Simulation summary

Task: estimate the DFT (PBEsol) result for monoclinic ordered K1.5Rb0.5GeAs2 [Cm, no. 8].
Answer: average volume per atom 30.9 Å³/atom

Task: estimate the DFT (r2SCAN) result for B8 baria (uniaxial [1-100] strain of -2.4%).
Answer: mean transverse strain ε_trans 0.804 %

Task: estimate the DFT-LDA result for monoclinic SrMg4O5 [C2/m, no. 12].
Answer: conduction-band effective mass 0.36 m0

Task: estimate the DFT (r2SCAN) result for rhombohedral ordered Ge0.5Si0.5C [R3m, no. 160] (under 10 GPa pressure) (remark: without LO-TO splitting).
Answer: highest Γ-point phonon frequency 955 cm⁻¹

Q: What does DFT (r2SCAN) give for tetragonal CaLu2Au3 [P4/mmm, no. 123]?
A: The ρλ product along [001] is 17.63 10⁻¹⁶ Ω m².

Task: estimate the LDA+SOC result for monoclinic SiSSe [C2/m, no. 12] ((001) plane strained biaxially by -1.5%).
Answer: calculated band gap 2.13 eV

Task: estimate the WC result for tetragonal Rh2CuAl [P4/mmm, no. 123].
Answer: enthalpy of formation -0.51 eV/atom

Task: estimate the DFT (PBEsol) result for rhombohedral CdBe3STe3 [R3m, no. 160].
Answer: enthalpy of formation -0.39 eV/atom

Task: estimate the DFT (r2SCAN) result for SrCa2PbTeSe3 [Pm].
Answer: calculated density 5.148 g/cm^3, mean nearest-neighbour distance 3.038 Å, a 7.578 Å, unit cell dimension b 4.374 Å, c 7.623 Å and cell angle beta (conventional cell) 109.3 °

Q: What does hybrid DFT (HSE06) give for triclinic MnNbVO6 [P1, no. 1] (in the CuNbVO6 lattice)?
A: The largest on-site spin moment is 3.525 μ_B.

Q: What does DFT-LDA give for tetragonal NbMoN [P4/nmm, no. 129] ((001) plane strained biaxially by -2%)?
A: The N(E) within ~0.2 eV of E_F is 0.277 states/eV per atom, the energy difference ΔE with respect to the unstrained lattice is 23.10 meV per atom and the average in-plane stress (tensile positive) is -15.56 GPa.

Task: estimate the DFT (r2SCAN) result for orthorhombic Cs2KNaOI2 [Immm, no. 71] ((001) plane strained biaxially by +2.4%).
Answer: calculated direct gap E_g,dir 1.893 eV

Q: What does DFT (r2SCAN) give for tetragonal ordered Zr0.25Ti0.75N [I4/mmm, no. 139]?
A: The e-ph resistivity at 300 K (I ∥ ab) is 23.12 μΩ-cm, the phonon-limited electrical resistivity ρ_c at 300 K is 21.09 μΩ-cm, the dimensionless electron–phonon coupling λ_el-ph is 0.905 and the electronic mean free path at T = 300 K is 2.989 nm.

Task: estimate the DFT (r2SCAN) result for orthorhombic Ti4TaV3Mn2 [Amm2, no. 38] (uniaxial [100] strain of +3%).
Answer: a 4.474 Å, unit cell dimension b 4.289 Å, c 15.27 Å, calculated density 7.198 g/cm^3, mean nearest-neighbour distance 2.534 Å and shortest V–neighbor distance in the first coordination shell 2.457 Å

Task: estimate the SCAN result for cubic MgY3N [Pm-3m, no. 221] ((001) plane strained biaxially by -1.5%).
Answer: average volume per atom 22.6 Å³/atom

Task: estimate the optB88-vdW result for orthorhombic CaAg [Cmcm, no. 63] (in the YAg lattice).
Answer: N(E) within ~0.2 eV of E_F 0.597 states/eV per atom and Fermi-surface average of v_F 5.117 10⁵ m/s